Compound & Symmetry & Theory & Result \\
\hline
BaZnTe2O7 & Ama2 & PBEsol & lowest ω_opt(Γ) (< 0 if imaginary) 56.72 cm⁻¹ \\
Ni2PdSn & P63/mmc & LDA & E_f -0.19 eV atom⁻¹ \\